According to HISS, Ge on Si's site next to interstitial Na in alpha-quartz SiO2 (P3221) (net spin 1 μB at charge 0 and 0 μB at charge -1, in a metastable form at charge -1) (remark: one charge is never the lowest (negative U); such values missed their lab check) has an emission FWHM at 0 K for hole capture in charge state -1 of 0.71 eV.
At the HISS level, a pair made of a Ga-site vacancy and Ge incorporated on the Ga sublattice (V<sub>Ga</sub>–Ge<sub>Ga</sub>) in wurtzite GaN (net spin moment: 3 μB for charge +1, 2 μB for charge 0) (remark: the spin is unsure; such values missed their lab check) shows a free-to-bound emission linewidth at 0 K (electron capture in charge state +1) of 0.43 eV and an emission FWHM at 0 K for hole capture in charge state 0 of 0.43 eV.
At the HSE level, N on C's site next to a vacancy of C in C (Fd-3m) (net spin 2 μB at charge -1 and 1 μB at charge -2) (remark: such values missed their lab check) shows a free-to-bound emission linewidth at 0 K (electron capture in charge state -1) of 0.22 eV and an emission FWHM at 0 K for hole capture in charge state -2 of 0.22 eV.
According to HISS, Si on C's site next to interstitial O in 4H-SiC (P63mc) (on the hexagonal site of C, net spin 0 μB at charge +2 and 1 μB at charge +1, in a metastable form at charge +1) (remark: one charge is never the lowest (negative U); such values missed their lab check) has an emission FWHM at 0 K for hole capture in charge state +1 of 0.39 eV.
At the HISS level, P incorporated on the O sublattice (P<sub>O</sub>) in β-Ga<sub>2</sub>O<sub>3</sub> (C2/m) (O site with 4 Ga ligands, mean bond length 2.01 Å, net spin moment 1 μB when the charge is +4 and 0 μB when it is +3) (remark: it has rearranged away from the named sites; one charge is never the lowest (negative U); the same atoms are lower as another defect; an unsure charge correction; one vibration describes it poorly; the host also self-traps holes; such values missed their lab check) shows an emission FWHM at 0 K for hole capture in charge state +3 of 0.45 eV.
At the DD-r²SCAN level, a pair made of an O-site vacancy and La incorporated on the Zr sublattice (V<sub>O</sub>–La<sub>Zr</sub>) in ordered Hf<sub>0.5</sub>Zr<sub>0.5</sub>O<sub>2</sub> (Pc) (on the O sublattice with 1 Hf and 2 Zr neighbours, average bond length 2.11 Å, total magnetization 0 μB for q = +1 and 1 μB for q = 0) (remark: the host also self-traps holes; such values missed their lab check) shows an emission FWHM at 0 K for hole capture in charge state 0 of 0.51 eV.
At the HSE level, a pair made of Hf incorporated on the Si sublattice and Ge incorporated on the Si sublattice (Hf<sub>Si</sub>–Ge<sub>Si</sub>) in beta-Si<sub>3</sub>N<sub>4</sub> (P6<sub>3</sub>/m) (net spin moment: 0 μB for charge 0, 1 μB for charge -1) (remark: one charge is never the lowest (negative U); the pair isn't bound at some charges; such values missed their lab check) shows an emission FWHM at 0 K for hole capture in charge state -1 of 0.58 eV.
At the HSE level, a pair made of interstitial C and substitutional Sn (C<sub>i</sub>–Sn<sub>Si</sub>) in Si-I (net spin moment: 0 μB for charge 0, 1 μB for charge -1) (remark: such values missed their lab check) shows an emission FWHM at 0 K for hole capture in charge state -1 of 0.12 eV.